Within PBE+U, MnPtO3 (R-3) is found to have an a of 5.347 Å and a c-axis length of 14.37 Å.

Within PBEsol, MoB2 (P6_3/mmc) (at 8 gigapascals) is found to have a computed electronic band gap of 0.00 eV. When MoB2 (phase not stated) at ambient pressure is measured, the band gap is 0 eV (a metal, no gap).

FeRhPdNi (Pmmm) was studied in PBEsol, where its volumetric mass density equals 10.58 g/cc, its mean nearest-neighbour distance equals 2.583 Å, its a equals 3.578 Å, its unit-cell parameter b equals 3.726 Å, its c-axis length equals 3.813 Å and its average Rh-site bond length (12 nearest neighbors) equals 2.621 Å.

Within TPSS, LiH (Fm-3m) ([111] axis strained uniaxially by +0.8%) is found to have a computed electronic band gap of 3.46 eV.

Within PBE, Na3WN3 (Cc) ((010)-plane biaxial strain: +0.5%) is found to have a first-shell Na bond distance (max.) of 2.757 Å and a (010) out-of-plane strain of -0.438 %.

YScO3 (P63/mmc) was studied in PBE0, where its computed electronic band gap equals 5.69 eV. When YScO3 (phase not stated) is measured, the band gap is 5.8 eV (film, co-sputtered on Ge).

Within CHGNet 0.3.0 (machine-learned potential), InGa3O6 (R3) ((0001)-plane biaxial strain: -1.5%) is found to have a volume of 10.6 Å³ per atom.

Within PBEsol, ReO3-type WO3 ((001) plane strained biaxially by +3%, remaining dimensions unchanged) is found to have an elastic strain energy of 47.24 meV/atom and an average of the two in-plane principal stresses (tension taken as positive) of 17.27 GPa.

4H-SiC ((0001)-plane biaxial strain: +1.5%) was studied in Tersoff (force field), where its lowest zone-centre optic mode frequency (negative when imaginary) equals 230.2 1/cm.

Within CHGNet 0.3.0 (machine-learned potential), La2FeAlO6 (P4/mmm) is found to have a stiffness matrix element C44 of 81.06 GPa, a Poisson's ratio from the Hill-averaged bulk and shear moduli of 0.299, an isotropic aggregate VP of 6.556 km/s, a transverse elastic wave velocity in the polycrystal of 3.510 km/s and a θD from elastic constants of 514.5 K.

TaNbO5 (Pm) ((001)-plane biaxial strain: -2%) was studied in r2SCAN, where its CBM effective mass equals 0.77 m_0.

Fe3Co2Ni (Cmmm) (+3% biaxial strain in the (001) plane, other dimensions held) was studied in PBE, where its density of states within about 0.2 eV of the Fermi energy equals 1.087 states/eV per atom, its degree of spin polarisation around EF equals -72.19 %, its largest local magnetic moment (spin contribution) equals 2.833 μB and its average of the two in-plane principal stresses (tension taken as positive) equals 9.387 GPa.